{"compound": "tetragonal CuPtLaGe2", "space_group": "P4/nmm", "method": "r2SCAN", "average Bader volume of La [Å³]": 21.3, "average Bader volume of Pt [Å³]": 23.2, "average Bader volume of Cu [Å³]": 15.4, "average Bader volume of Ge [Å³]": 17.4}
{"compound": "Ca2Ir3O8", "space_group": "C2/m", "method": "r2SCAN", "K_0 [GPa]": 137}
{"compound": "triclinic C14H20O2S", "space_group": "P1", "method": "r²SCAN+rVV10", "2p orbital population per C atom (occupied states)": 2.9, "centre of gravity of the occupied C 2p states with respect to the top of the valence band [eV]": -4.44, "1s orbital population per H atom (occupied states)": 0.7, "centre of gravity of the occupied H 1s states with respect to the top of the valence band [eV]": -5.02, "2p orbital population per O atom (occupied states)": 4.8, "centre of gravity of the occupied O 2p states with respect to the top of the valence band [eV]": -3.07}
{"compound": "MgNiZn11", "space_group": "C2/m", "method": "r2SCAN", "average Bader charge of Mg [e]": 1.62, "average Bader charge of Ni [e]": -0.47, "average Bader charge of Zn [e]": -0.10}
{"compound": "hexagonal Zr3SrN4", "space_group": "P6_3/mmc", "method": "r2SCAN", "DOS at E_F [per eV per atom]": 0.21}
{"compound": "orthorhombic Au6AgCu5", "space_group": "Immm", "method": "r2SCAN", "K_0 [GPa]": 151}
{"compound": "orthorhombic Zn11Pr3", "space_group": "Immm", "method": "r2SCAN", "reflectance at 450 nm [%]": 59, "reflectance at 550 nm [%]": 57, "reflectance at 633 nm [%]": 60, "reflectance at 650 nm [%]": 61}
{"compound": "monoclinic SnAlZn11", "space_group": "C2/m", "method": "r2SCAN", "absorptive part of the interband relative permittivity at 0.5 eV": 235, "absorptive part of the interband relative permittivity at 0.75 eV": 165, "absorptive part of the interband relative permittivity at 1 eV": 128, "absorptive part of the interband relative permittivity at 1.25 eV": 89, "absorptive part of the interband relative permittivity at 1.5 eV": 55, "absorptive part of the interband relative permittivity at 2 eV": 26}